First-principles data

compound	space group	case	theory	remark	formation energy [eV per atom]	measured
AuAg2Sn3	Fmm2	-	MACE-MPA-0 (machine-learned potential)	-	0.01	-
ordered Ta0.5Nb0.5N	Imm2	-	PET-MAD-S 1.6 (machine-learned potential)	-	-1.34	-
SrAl2NbO6	R32	-	MACE-MPA-0 (machine-learned potential)	-	-2.79	-
Ba4HfZrNb2O12	P4/mmm	-	SevenNet-0 (machine-learned potential)	-	-3.06	-
Nd2Mn5B4	Pbam	-	DFT (PBE)	-	0.01	-
AgSn2	I4/mmm	-	DFT (PBE)	-	0.04	-
BiVSe4	P-6m2	-	DFT-LDA	doubtful: the cell isn't fully relaxed	-0.20	-
Hg3S2Te	C2	P1 chemical order, 13% hetero-pairs	MACE-MPA-0+D3(BJ) (machine-learned potential)	-	-0.16	-
KRbSn2O3	R-3m	-	DFT-LDA	-	-1.65	-
Sc2AlGaN4	Pm	-	SevenNet-l3i5 (machine-learned potential)	-	-1.27	-
SrCaV2O6	P4/mmm	-	DFT (PBEsol)	doubtful: it includes the strain energy of another functional's geometry	-3.07	-
K4ScTaCl12	R-3m	-	r2SCAN meta-GGA	doubtful: it includes the strain energy of another functional's geometry	-2.08	-
zinc-blende ZnS	-	-	r2SCAN+D4	-	-1.04	formation enthalpy = -202.9 kJ/mol (sphalerite, 298 K)
ordered Hf0.5Zr0.5N	P4/mmm	-	PET-OMAD-S (machine-learned potential)	-	-1.96	-
TiTaAl4	Amm2	-	MACE-MPA-0 (machine-learned potential)	-	-0.35	-
ZrTiN2	P-6m2	started as P3m1	DFT (PBE)	-	-1.60	-
CoPdSi4	P4/mmm	-	DFT-LDA	-	-0.48	-
W3MoO12	P4mm	-	WC	doubtful: it includes the strain energy of another functional's geometry	-2.14	-
Ge2CO6	C2	-	MACE-MPA-0 (machine-learned potential)	-	-1.51	-
AlTaO4 (aluminum tantalate)	Pbcn	-	DFT-LDA	doubtful: it includes the strain energy of another functional's geometry	-3.40	-
CaCu5-type SrCu5	-	-	DFT (PBEsol)	-	-0.04	-
MoAg	Cmmm	-	DFT (PBE)	-	0.50	-
NbSi4C5	P3m1	-	DFT (PBEsol)	-	-0.09	-
Tb2Co2In	P4/mbm	-	DFT (PBE)	-	-0.28	-
MnCoPt2O6	Cmmm	-	PBE+U	-	-1.25	-
YHfN2	P4/mmm	-	DFT (PBE)	doubtful: it includes the strain energy of another functional's geometry	-1.67	-
ZnLaScO4	I4mm	-	r2SCAN meta-GGA	-	-2.85	-
ordered Ge1.5Si1.5N4	R-3m	-	PET-MAD-S 1.6 (machine-learned potential)	-	-0.55	-
AgNO3 (silver nitrate)	R3m	-	PBE+D3	doubtful: it includes the strain energy of another functional's geometry	-0.24	AgNO3 (Pbca): formation enthalpy = -124.4 kJ/mol (298 K)
Pt3Zn3Sn2	R3m	-	DFT (PBEsol)	-	-0.20	-
CdZnSnO4	Imma	-	DFT (PBEsol)	-	-1.43	-
IrPd3Si4	P4mm	-	r2SCAN meta-GGA	-	-0.50	-